* amorphous InGaZnO4, In atom (bonded to 5 O; to 6 O without the defect; 2.20 Å from the defect) at an O vacancy (charge +2; the missing O was bonded to 1 In, 1 Ga and 1 Zn; nearest metals In at 2.2 Å, Ga at 2.4 Å, Zn at 2.7 Å, Zn at 2.8 Å and In at 3.2 Å): DFT (r2SCAN) (remark: such values missed their lab check, which had only other elements; a learned potential made the glass) ¹¹⁵In C_Q 189 MHz, EFG tensor asymmetry 0.56